Calculations on orthorhombic ordered Si0.5Ge0.5 (space group Pmma) ((010) biaxial strain, ε_∥ = -3%, ε_⊥ = 0) with AM05 yield a softest optical mode frequency at q = 0 (negative if unstable) of 82.51 cm-1.